According to r2SCAN+rVV10 with HSE06 band edges, the fcc palladium(110)/orthorhombic magnesium heptaboride (010) contact, coincidence cell 3 (remark: this method failed a lab check: a barrier's change between two metals on one substrate) has a Schottky barrier Φ_n of 1.27 eV and a Schottky barrier Φ_p of 0.882 eV.
At the r2SCAN+rVV10 with HSE06 band edges level, the WC-type molybdenum phosphide (0001)/monoclinic ScAl3N4(010) [wurtzite (11-20)] contact (remark: this method failed a lab check: a barrier's change between two metals on one substrate) shows a Schottky barrier Φ_n of 2.23 eV and a Schottky barrier Φ_p of 2.81 eV.
According to r2SCAN+rVV10, rhombohedral AgScO2(0001) with a c-BN(110) overlayer has an interface separation energy of 1.12 J/m², a closest atomic contact across the interface of 2.09 Å and a potential step due to the interface dipole of 0.821 eV.
According to r2SCAN+rVV10 with HSE06 band edges, the hexagonal chromium antimonide (10-10)/orthorhombic BaCu2Se2(100) contact (remark: this method failed a lab check: a barrier's change between two metals on one substrate) has a Schottky barrier Φ_n of 0.669 eV and a Schottky barrier Φ_p of 1.02 eV.